Cu3AlSiSe5 (Cc)
functional: DFT-HSE06
V/N: 21.4 Å3/atom

CaPtSn (Pnma)
functional: DFT-r2SCAN
bulk elastic modulus: 89 GPa